{"compound": "rutile germania", "system": "point defect N(O), net spin 0 μB at charge +5 and 1 μB at charge +4, in a metastable form at charge +4", "method": "HISS", "remark": "it has rearranged away from the named sites; the same atoms are lower as another defect; an unsure charge correction; from an extrapolated curve; such barriers missed their lab check, and real ones can be far lower", "classical activation energy for electron capture at charge +5, from the CC diagram [eV]": 0.00, "activation barrier for capture of an electron at charge +5, Marcus model [eV]": 0.00, "ΔEb for h⁺ capture (Marcus), initial charge state +4 [eV]": 0.40}
{"compound": "interstitial H near the interface of Hf0.5Zr0.5O2/SiO2 on Si(001)", "system": "0.7 Å into the amorphous SiO2 from interface 1, the upper (001) face of Si against SiO2, bonded to 2 Si at charge +1, bonded to 1 Si at charge -1", "method": "TASK", "remark": "one site in one model; a metastable level in HSE06; its rebonding leaves an atom further out short of a bond; not converged with the cell's size; its depth differs with its charge; the same calculation in HSE06 missed its lab check", "0/-1 trap level above the silicon valence band edge [eV]": 0.11}
{"compound": "OH-terminated α-Al2O3(1-102) with 4.1 terminal OH nm⁻² and 4.1 bridging OH nm⁻²", "system": "band of the O-H stretch of OH bonded to Al and Hf (the higher in wavenumber of 2 such; one mode per cell) at the reacting site after the step O-H* + HfCl4 → O-HfCl3* + HCl, 1.2 nm² cell", "method": "rev-vdW-DF2", "remark": "not checked against measurements; the product may have lower forms", "integrated IR absorption intensity per cell, polarised along the surface normal [km/mol]": 5.6}
{"compound": "Al(CH3)3 on Al/Ir-terminated IrAl(110) with 7.8 preadsorbed Cl atoms/nm²", "system": "1.02 nm² cell", "method": "optB88-vdW//rev-vdW-DF2", "remark": "the same calculation in rev-vdW-DF2 missed its lab check on clean surfaces; the layer rearranges into a higher form than its reference, and a lower one may exist; it may split as it lands; a bond is so stretched that an adsorbate may be little more than its pieces; an adsorbed state may be short-lived; it binds differently on the clean surface", "adsorption energy penalty vs. the clean surface (positive = weaker binding) [eV]": 0.78}
{"compound": "OH⁻/N(CH3)4⁺ etching of the Ge-H bond of the Ge(SiH3)3-H cluster (model for SiGe) in water", "system": "3 further explicit waters, etchant at 1 mol/L, its parts already together, direct path with no adduct", "method": "LC-ωPBE-D3(BJ)/SMD//B3LYP-D4", "remark": "this method missed its lab check; rough, as its top isn't a saddle; ωB97M-V's barriers for Ge and SiGe are far above those from measured etch rates", "Gibbs free energy barrier at 25 °C (largest rise from the reactants or any preceding minimum) [kJ mol⁻¹]": 126.5, "log10 k (Eyring, per bond, k in s⁻¹, 25 °C, 1 M preassociated etchant)": -9.4}
{"compound": "amorphous phase of GeSe", "system": "reaction Ge-Se + HCl → Ge-Cl + H-Se of one molecule with one Ge-Se bond, mean over 3 typical bonds", "method": "r2SCAN+rVV10", "remark": "this method missed its lab check on reaction energies; a learned potential made the glass; many such bonds gave no path; at some sites the attacked bond doesn't fully break", "overall reaction energy from the free gas molecule and guest-free glass to the product (negative if downhill) [eV]": 0.82}
{"compound": "zinc-blende GaAs", "space_group": "F-43m", "system": "Hg on Ga's site, in its lowest form at each charge", "method": "HSE06", "relaxation volume in charge state -1 with the Fermi level at the valence band maximum [Å^3]": 9.6, "charge-state -1 relaxation volume, Fermi level pinned to the conduction band edge [Å^3]": -9.2, "∂E^f/∂ε_biax, (001) plane, tensile ε > 0, q = -1, EF = VBM [meV/%]": -49, "dE_f/dε (uniaxial stress ∥ [110], tensile ε > 0, q = -1, EF = E_VBM) [meV/%]": -24}
{"compound": "amorphous In-Ga-Zn oxide (In:Ga:Zn = 3:1:2)", "system": "In atom (neighbours O at 2.13, 2.16, 2.16, 2.24, 2.27 and 2.28 Å; nearest metal Ga at 2.94 Å; 1.95 Å from the defect) at an O vacancy (charge +2; the missing O was bonded to 2 In, 1 Ga and 1 Zn; nearest metals In at 1.9 Å, Ga at 2.0 Å, In at 2.6 Å, In at 2.9 Å and Zn at 3.2 Å)", "method": "r2SCAN ΔSCF", "remark": "not checked against measurements; a learned potential made the glass; includes a lasting rearrangement of the glass; without the cell's charged background, about 0.2 eV higher per unit of positive charge", "EB(In 3d) − ⟨EB(In 3d, defect-free film)⟩ [eV]": 0.23}
{"compound": "silicon (Si)", "system": "Ga(Si)–Mn(i), charge +1, spin 5/2, about C3v symmetry, nucleus: Mn with 1 Ga at 2.47 Å and 9 Si at 2.52 to 2.82 Å, part of the defect and with the most spin", "method": "PBEsol on HSE06 geometries", "remark": "not checked against measurements", "nuclear quadrupole coupling constant of ⁵⁵Mn [MHz]": -13.2}
{"compound": "gallium antimonide (GaSb)", "space_group": "F-43m, cubic", "system": "interstitial Zn at the core of the 90° Shockley partial dislocation with Sb core atoms, Burgers vector 1/6⟨112⟩, line along ⟨110⟩, glide plane (111), core structure: glide set, with the double-period reconstruction, one defect per 17.3 Å of line", "method": "r2SCAN", "remark": "this method missed its lab check in Si; the core shifts or is rebuilt, so it depends on the defects' spacing", "binding energy to the dislocation in charge state 0 (positive = attractive) [eV]": 0.76}
{"compound": "fluorine-terminated m-HfO2(-111) with a F surface density of 18.3 nm⁻²", "system": "reaction HfBr3* + F* + HBr(g) → HfBr4* + HF(g) at a top Hf atom (originally bonded to 6 F; already out on the surface, 6.3 Å from its lattice site), in a rebuilt form of the surface, 1.31 nm² cell", "method": "RPBE//r2SCAN+rVV10", "remark": "not checked against measurements; a state may be metastable; the surface has many rebuilt forms, and lower ones may exist; the surface is metastable, as it has a lower form", "ΔE_rxn for the ligand-uptake step [eV]": 0.67}
{"compound": "aqueous cleavage of the Si-N bond of Si(NHSiH3)F2-NHSiH3 (a cluster model of silicon nitride) by the HO2⁻ anion with its O-O bond intact", "system": "3 further explicit waters, etchant at 1 mol/L, associative path", "method": "PBE0-D3(BJ)/SMD//B3LYP-D4", "remark": "this method missed its lab check; the change with temperature is unreliable; ωB97M-V's Si-N barriers are far below those from measured etch rates", "lg(k/s⁻¹) per bond from Eyring theory at 80 °C and c(etchant) = 1 mol/L": 6.1}
{"compound": "osmium monosilicide (OsSi)", "space_group": "Pm-3m, cubic", "system": "freestanding nanowire (growth direction [111], diameter 0.56 nm), 10 atoms per repeat, as Os5Si5, 300 K, current along the wire", "method": "RPBE on rescaled r2SCAN geometries", "remark": "not checked against measurements; partly reconstructed from the ideal cut; its moments gain little, and may vanish with more k-points", "ballistic conductance [G₀]": 2.08, "Sharvin conductance per unit area [×10¹⁵ S/m²]": 0.634, "ballistic conductance per area normalized to the bulk value": 1.28, "CRTA conductivity divided by the bulk value at identical τ": 0.343, "majority-spin ballistic conductance fraction G_maj/(G_maj + G_min) [%]": 42}
{"compound": "Zn on Si's site near the interface of amorphous SiO2 on amorphous InGaZnO4 (model 2)", "system": "1.6 Å into the amorphous SiO2 from interface 2, at a site bonded to 4 O", "method": "TASK", "remark": "one site in one model; a metastable level in HSE06; includes a wider rearrangement of the stack; involves a charge at which the stack's own anions bond to each other; not converged with the cell's size; the same calculation in HSE06 missed its lab check", "(+1/0) charge transition level above the a-InGaZnO4 VBM [eV]": 0.33}
{"compound": "unsupported (001) nanosheet comprising 6 cationic layers of orthorhombic Pca21-ZrO2", "system": "polar axis c, 1×2 cell, with 2 × (OH⁻ added on the positive face and H⁺ added on the negative face), doped with 2 Ga for Zr and 1 O vacancy per 53 Å² cell, dopants in the outermost cation layer at the polarization's negative face", "method": "r2SCAN+rVV10", "remark": "not checked against measurements; sensitive to the arrangement of H; the k-mesh can miss a band edge", "IE (positive polar face) [eV]": 6.80, "ionization potential (IP) of the negative polar face [eV]": 5.72, "electron affinity (EA) on the face with positive polarisation charge [eV]": 3.02, "electron affinity χ of the negatively poled surface [eV]": 1.93, "theoretical band gap (counting any surface states) [eV]": 3.79}
{"compound": "Sc at the Σ9 (114)[1-10] symmetric tilt grain boundary in bcc Mo", "system": "substituting for Mo, 4.75 solute atoms per nm²", "method": "PBEsol + Landauer transport", "remark": "the same calculation in r2SCAN missed its lab check on pure metals' clean boundaries; may not be converged", "additional specific resistance due to the solute [fΩ m²]": 0.13, "Sharvin-corrected specific resistance [fΩ m²]": 0.969, "1 − T̄ (T̄ = mean electron transmission probability) [%]": 55.1, "area-normalized Landauer conductance [×10¹⁵ S/m²]": 0.5691}
{"compound": "prereaction complex for the ligand exchange Zr(C2H5)F3(g) + Zn(C2H5)2(g) → Zr(C2H5)2F2(g) + Zn(C2H5)F(g)", "system": "singlet", "method": "r2SCAN-D4//ωB97X-D3(BJ)", "remark": "not checked against measurements", "enthalpy minus the summed enthalpies of the isolated reactants, all at 298 K [kJ mol⁻¹]": -23.1}
{"compound": "F on N's site with added H near the interface of Si3N4 on the polar faces of GaN", "system": "3.2 Å into the GaN from interface 1, the Ga face, (0001), of GaN against Si3N4", "method": "HSE06", "remark": "one site in one model; its depth differs with its charge; not checked against measurements", "binding energy Eb referenced to an isolated H atom, positive for a bound state, with the defect charge unchanged at +2 [eV]": 0.26, "Eb vs. free H atom (EF = EV of GaN, positive when bound) [eV]": 2.60}
{"compound": "amorphous In-Ga-O with In:Ga = 2:1", "system": "In atom (bonded to 6 O at 2.11 to 2.22 Å), defect-free, quenched sample 3", "method": "HSE06 on r2SCAN geometries", "remark": "such values missed their lab check, which had only other elements; a learned potential made the glass", "indium-115 quadrupolar coupling C_Q [MHz]": 129}
{"compound": "amorphous In-Ga-O with In:Ga = 3:1", "system": "O atom (bonded to 1 In and 2 Ga; 2.55 Å from the defect) at an O vacancy holding one H (charge +1; as H on metal; the missing O was bonded to 2 In and 2 Ga; nearest metals Ga at 1.9 Å, In at 2.3 Å, Ga at 2.4 Å, In at 2.5 Å and Ga at 3.4 Å)", "method": "HSE06 on r2SCAN geometries", "remark": "such values missed their lab check; a learned potential made the glass; the structure isn't a minimum in HSE06; includes a lasting rearrangement of the glass; the sign means little, as η is near 1", "nuclear quadrupole coupling constant C_Q of ¹⁷O [MHz]": 5.24}
{"compound": "amorphous In-Ga-Zn oxide (In:Ga:Zn = 3:2:1)", "system": "In atom (bonded to 5 O; 2.69 Å from the defect) at an O vacancy (charge +2; the missing O was bonded to 4 In; nearest metals In at 2.3 Å, In at 2.4 Å, In at 2.6 Å, In at 2.7 Å and Ga at 3.3 Å)", "method": "r2SCAN", "remark": "not checked against measurements; a learned potential made the glass; the structure isn't a minimum in HSE06; without the cell's charged background, about 0.2 eV higher per unit of positive charge; with the core hole its sign may differ", "In 1s binding energy shift without final-state effects, relative to the In average in the defect-free film [eV]": 0.22, "In 1s BE shift (initial state only, same atom, defective minus pristine) [eV]": 0.36}
{"compound": "water attack on cluster-modeled ZrO2 (Zr(OH)3-OZr(OH)3) with Zr-O bond rupture in aqueous solution", "system": "2 further explicit waters, in pure water, hydrolysis", "method": "ωB97M-V/SMD//B3LYP-D4", "remark": "this method missed its lab check; includes the metal's uptake of water; the metal may hold too few waters; forms with a further bridge, which can be much lower, were left out", "Gibbs free energy of association of the separated reactants into the reactant complex at 25 °C [kJ mol⁻¹]": -64.2, "G_rel of the product complex (25 °C, reference: infinitely separated reactants) [kJ mol⁻¹]": -13.4}
{"compound": "single Pd atom adsorbed on monolayer 1T-PtSe2", "method": "HSE06//r2SCAN+rVV10", "remark": "the same calculation in r2SCAN+rVV10 missed its lab check on barriers", "minimum activation energy for surface diffusion by hopping [eV]": 0.141}
{"compound": "reaction Ni(dmap)2* → Ni(dmap)* + dmap* on Al/Ni-terminated NiAl(110) precovered with 4.9 C2H5 per nm²", "system": "1.64 nm² cell, dmap: 1-dimethylamino-2-propoxide", "method": "harmonic transition-state theory on RPBE//rev-vdW-DF2", "remark": "the layer rearranges into a higher form than its reference, and a lower one may exist; any barrier to entering the layer is left out; the saddle is mainly another motion than the bond's breaking; may be too fast, as any rise to the separated fragments isn't counted; DFT didn't follow the whole path", "log₁₀ of the reaction probability per gas-surface collision at 300 °C, without blocking by the layer": -29.7}
{"compound": "adsorbate-free Ag(111)", "system": "C atom (in C2H5; bonded to 2 H and C, and to Ag of the surface) of the adsorbed product of the step ZnEt2 → ZnEt* + Et*, coverage 0.87 per nm²", "method": "r2SCAN on r2SCAN+rVV10 geometries", "remark": "the product may have lower forms", "Bader charge on C in the ground state [e]": -0.17, "net Bader charge of the core-ionized carbon atom, core-hole charge included [e]": -1.09, "adsorbate Bader electron gain in the core-hole state (overstates charge transfer)": 0.77}
{"compound": "bare θ-TaN(0001), ending in Ta", "system": "surface Ta atom (bonded to 3 N, and to O of the adsorbate; level with the adsorbate-free surface's top heavy atom) beside reacted EtOH (split into C2H5O (on Ta) and H (on Ta)), coverage 1.12 per nm²", "method": "r2SCAN ΔSCF on r2SCAN+rVV10 geometries", "remark": "its lab check passed, but had no case like this; the surface is metastable, as it has a lower form; its calibration, in a metal, may not carry over; other products may be lower", "Ta 4f7/2 binding energy (referenced to the Fermi level, calibrated to one measured line) [eV]": 22.91}
{"compound": "monoclinic hafnia", "space_group": "P21/c, monoclinic", "system": "Ti(Hf)–H(i), net spin 0 μB at charge -1 and 1 μB at charge -2, in a metastable form at charge -1", "method": "DD-r2SCAN", "remark": "one charge is never the lowest (negative U); the pair isn't bound at some charges; such values missed their lab check", "vertical photoluminescence energy for electron capture at charge -1 [eV]": 1.23, "optical ionization energy (vertical) for electron detrapping from charge -2 [eV]": 3.43}
{"compound": "grain-boundary diffusion of Nb along the (11-21)[1-100] symmetric tilt boundary of hcp Ru", "method": "r2SCAN", "remark": "this method missed its lab check", "activation energy Q for diffusion parallel to [1-100], incl. any defect formation [eV]": 3.22, "activation energy Q for diffusion parallel to [11-2-6], incl. any defect formation [eV]": 3.22, "activation energy in the easiest direction minus the bulk value [eV]": -1.84, "activation energy in the easiest direction minus the bulk value, plus the segregation energy [eV]": -2.20}
{"compound": "reactant complex of the gas-phase protolysis Ir(CH2CHCHCH2)Cp + HCOOH → Ir(CH2CHCHCH2)(HCOO) + CpH", "system": "singlet", "method": "ωB97X-D3(BJ)", "interatomic distance R(Ir-C) for the bond cleaved during the reaction [Å]": 2.19, "bond order (Mayer) of the Ir–C bond broken on going from reactants to products": 2.18, "interatomic distance R(H-O) for the bond cleaved during the reaction [Å]": 0.99, "bond order (Mayer) of the H–O bond broken on going from reactants to products": 0.86, "Ir–O separation for the bond created by the reaction [Å]": 3.43, "bond order (Mayer) of the Ir–O bond formed on going from reactants to products": 0.00}
{"compound": "titanium disilicide (TiSi2)", "space_group": "Fddd, orthorhombic", "system": "randomly distributed F_Si substitutional defects, 11.9 per 100 lattice sites, or 18% of the Si sites", "method": "r2SCAN on PBEsol geometries", "remark": "the lattice partly rebuilt itself on relaxing", "DOS at EF [states/(eV atom)]": 0.44}
{"compound": "gas-phase ion-pair formation e⁻ + SnCl3(hfac) → SnCl3⁺ + hfac⁻ + e⁻", "system": "hfac: hexafluoroacetylacetonato", "method": "ωB97M-V//ωB97X-D3(BJ)", "remark": "not checked against measurements", "0 K thermochemical threshold energy [eV]": 7.70}
{"compound": "hydroxylated (001) surface of anatase TiO2 with 4.7 terminal OH groups per nm²", "system": "O atom (in CH3O3S; bonded to S, and to Ti of the surface; one of 2 alike) of the adsorbed product of the step OH* + MeSO3H → O3SMe* + H2O, coverage 0.78 per nm²", "method": "r2SCAN ΔSCF on r2SCAN+rVV10 geometries", "remark": "its lab check passed, but had no case like this; the real surface's full reconstruction is left out; the product may have lower forms", "binding energy Eb of the oxygen 1s level with respect to the vacuum level of the surface without adsorbates (calibrated to one measured line) [eV]": 537.84, "O 1s binding energy shift relative to the substrate peak [eV]": 2.19, "initial-state contribution to the O 1s core-level shift relative to the substrate peak [eV]": 0.72, "final-state (screening) contribution to the O 1s binding energy shift from the substrate line [eV]": 1.47}